Si dangling bond back-bonded to three O atoms near the interface of SiO2 on Si0.75Ge0.25(110) strained to Si, 4.3 Å into the amorphous SiO2 from interface 2, total charge 0, reaction: Si-F + H2O → Si-OH + HF by RPBE (remark: one path at one site in one model; not checked against measurements) → energy of the initial state with respect to a lone neutral passivated site and a free H2O molecule 0.96 eV, energy of the transition state with respect to a lone neutral passivated site and a free H2O molecule 2.18 eV, final-state energy minus the summed energies of the separate neutral passivated site and gas-phase H2O molecule 1.47 eV
SiO2 on (001) silicon, Si dangling bond (backed by three Si, a centre of the Pb family) near the interface, 0.9 Å into the Si from interface 1, total charge 0, reaction: Si-H + H2O → Si-OH + H2 by HSE (remark: one path at one site in one model; the reactants have a lower arrangement; not checked against measurements) → energy of the initial state with respect to a lone neutral passivated site and a free H2O molecule 0.39 eV
Si3≡Si• dangling bond near the HfSiO4/Si(001) interface, 0.5 Å into the Si from interface 2, the lower (001) face of Si against HfSiO4, total charge 0, reaction: Si-F + H2O → Si-OH + HF by RPBE (remark: one path at one site in one model; an end point may not be fully relaxed; not checked against measurements) → energy of the initial state with respect to a lone neutral passivated site and a free H2O molecule 0.59 eV, energy of the transition state with respect to a lone neutral passivated site and a free H2O molecule 1.04 eV, final-state energy minus the summed energies of the separate neutral passivated site and gas-phase H2O molecule 0.48 eV
a Si dangling bond (backed by three Si) near the interface of HfO2 on Si(001), 0.6 Å into the Si from interface 1, the upper (001) face of Si against HfO2, total charge 0, reaction: Si-F + H2O → Si-OH + HF by r²SCAN+rVV10 (remark: one path at one site in one model; the bonds that change differ from those named; an end point may not be fully relaxed; not checked against measurements) → energy of the initial state with respect to a lone neutral passivated site and a free H2O molecule -0.47 eV, energy of the transition state with respect to a lone neutral passivated site and a free H2O molecule 0.46 eV
AsGaIn≡As• centre near the interface of Al2O3 on As-terminated In0.5Ga0.5As(001), 1.4 Å into the In0.5Ga0.5As from interface 2, the lower As-terminated (001) face of In0.5Ga0.5As against Al2O3, total charge 0, reaction: among the atoms of As-Cl + H2O, a step that breaks As-Cl, Al-O, Al-O and O-H and forms As-O, O-H, O-Al, Al-Cl and Al-O by r²SCAN+rVV10 (remark: one path at one site in one model; an end point may not be fully relaxed; the path dips below its start; not checked against measurements) → energy of the initial state with respect to a lone neutral passivated site and a free H2O molecule -0.90 eV